Computed values

| formula | system | method | remark | result |
|---|---|---|---|---|
| H₂O_ads + I_ads → HI_ads + OH_ads on the ScSi(010) surface (axes c < a < b) terminated by both Sc and Si | - | optB88-vdW//rev-vdW-DF2 | the same calculation in rev-vdW-DF2 missed its lab check | E_act vs. separately adsorbed reactants 1.05 eV |
| reaction AlH(CH3)2* → AlH(CH3)* + CH3* on Al-terminated γ-TiAl(110) precovered with 7.3 I per nm² | 1.37 nm² surface supercell | rev-vdW-DF2 | this method missed its lab check on clean surfaces' barriers; the layer has a lower arrangement that the search missed; the barrier may be too high, as the path starts above the reactants' lowest state; the surface itself rearranges; counts from the reactant's rearranged layer; the top may be too high, as its layer is in a higher form than the reactant's; the search may have missed a lower arrangement of the layer; may include a further rebuilding of the surface; any barrier to entering the layer is left out; no saddle was found on the path | barrier along the proposed path, relative to the gas-phase reactant 0.19 eV |
| α-cristobalite SiO2(101) with 4.9 single silanols per nm² | band of the rock of CH2 bonded to C and N (mixed with the rock of CH3 bonded to C; the 3rd highest in wavenumber of 3 such; 3 modes per cell) at the reacting site after the step O-H* + Hf(NEt2)4 → O-Hf(NEt2)3* + HNEt2, 1.6 nm² cell | r2SCAN+rVV10 | the product may have lower forms | proportion of the band due to the named motion 46 % |
| gas-phase addition Mo((CH3)3CN)2Cl2 + BCl3 → Mo(BCl2NC(CH3)3)((CH3)3CN)Cl3 | - | transition-state theory with Eckart tunneling on r2SCAN-D4//ωB97X-D3(BJ) | not checked against measurements; may be far slower at low pressure | decadic logarithm of the reaction rate constant in cm³ per molecule per second at 100 °C in the high-pressure limit -18.8; decadic logarithm of the reaction rate constant in cm³ per molecule per second at 200 °C in the high-pressure limit -18.3; decadic logarithm of the reaction rate constant in cm³ per molecule per second at 300 °C in the high-pressure limit -17.9; decadic logarithm of the reaction rate constant in cm³ per molecule per second at 400 °C in the high-pressure limit -17.6 |